First-principles data

beta-Si3N4 (space group P63/m), interstitial C, net spin 1 μB at charge +1 and 2 μB at charge 0, in a metastable form at charge 0 / DFT-HSE06 (remark: from an extrapolated curve; such values missed their lab check) / ΔE<sub>rel</sub> at q = 0, initial geometry q = +1: 2.98 eV / HR factor, q = 0, starting at the q = +1 geometry: 62